Computed values

OH-terminated m-ZrO2(-111) (4.5 bridging OH nm⁻²), surface Zr atom (bonded to 6 O, and to O of the adsorbate; 1.3 Å below the adsorbate-free surface's top heavy atom) beside intact adsorbed MeSO3H, coverage 0.75 per nm² / PBEsol ΔSCF on r²SCAN+rVV10 geometries (remark: its lab check passed, but had no case like this; its calibration, in a metal, may not carry over; at best metastable, as a reacted form is lower; a bond of the surface opens; less sure for a transition metal in a compound) / E_B(Zr 3d5/2) (adsorbate-free surface E_vac = 0, calibrated to one experimental line) 186.14 eV
amorphous HfO2 with 6.7 F per nm², Zr atom (bonded to 4 Cl, and to 2 F of the surface) of intact adsorbed ZrCl4, coverage 0.84 per nm² / r²SCAN ΔSCF on r²SCAN+rVV10 geometries (remark: its lab check passed, but had no case like this; one small patch, and a learned potential made the glass; the surface is metastable, as it has a lower form; its calibration, in a metal, may not carry over; a bond of the surface opens; less sure for a transition metal in a compound) / E_B(Zr 3d5/2) (adsorbate-free surface E_vac = 0, calibrated to one experimental line) 188.88 eV
AlN(10-10), with one NH2 on each top Al and one H on each top N, Zr atom (bonded to 4 Cl, and to 2 N of the surface) of intact adsorbed ZrCl4, coverage 1.08 per nm² / PBEsol ΔSCF on r²SCAN+rVV10 geometries (remark: its lab check passed, but had no case like this; its calibration, in a metal, may not carry over; less sure for a transition metal in a compound) / E_B(Zr 3d5/2) (adsorbate-free surface E_vac = 0, calibrated to one experimental line) 185.73 eV